Simulation summary

the reaction Ru(C2H5)Cp(CO)* → Ru(C2H5)(CO)* + (Cp)* on Ru(10-15) | harmonic transition-state theory on optB88-vdW//rev-vdW-DF2 (remark: the same calculation in rev-vdW-DF2 missed its lab check on barriers; the barrier may be too low, as DFT didn't follow the whole path; the barrier may be far too high, as the path may not begin at the reactant's lowest pose) | log10 of the forward rate constant in s⁻¹ (200 °C): 8.4 | log10 of the forward rate constant in s⁻¹ (300 °C): 9.2 | log10 of the forward rate constant in s⁻¹ (400 °C): 9.7 | log10 of the backward rate constant in s⁻¹ (300 °C, per site at unit coverages): 6.1
the reaction AlH(N(CH3)2)* → Al(N(CH3)2)* + H* on Mo(110) | harmonic transition-state theory on optB88-vdW//rev-vdW-DF2 (remark: the same calculation in rev-vdW-DF2 missed its lab check on barriers; a bond is so stretched that an adsorbate may be little more than its pieces) | log10 of the forward rate constant in s⁻¹ (200 °C): 12.8 | log10 of the forward rate constant in s⁻¹ (300 °C): 12.9 | log10 of the forward rate constant in s⁻¹ (400 °C): 12.9
Rh(CH₂CHCH₂)(CH₂CHCH)* → Rh(CH₂CHCH₂)* + CH₂CHCH* on Rh(111) | harmonic transition-state theory on r2SCAN+rVV10//rev-vdW-DF2 (remark: the same calculation in rev-vdW-DF2 missed its lab check on barriers; the saddle has no imaginary mode on a rigid slab; the slab's lower magnetic state isn't used) | log10 of the forward rate constant in s⁻¹ (200 °C): 8.5 | log10 of the forward rate constant in s⁻¹ (300 °C): 9.4 | log10 of the forward rate constant in s⁻¹ (400 °C): 10.0 | log10 of the backward rate constant in s⁻¹ (300 °C, per site at unit coverages): 12.5
reaction Ir(acac)(CO)2* → Ir(acac)(CO)* + CO* on Ir(111) precovered with 1.2 acac per nm², 1.61 nm² cell, acac: acetylacetonate | harmonic transition-state theory on rev-vdW-DF2 (remark: this method missed its lab check on clean surfaces' barriers; may be too fast, as any rise to the separated fragments isn't counted) | log10 of the forward rate constant in s⁻¹ (200 °C): 8.2 | log10 of the forward rate constant in s⁻¹ (300 °C): 9.2 | log10 of the forward rate constant in s⁻¹ (400 °C): 9.9 | log10 of the reaction probability per collision from the gas (300 °C, if the layer doesn't block it): 0.0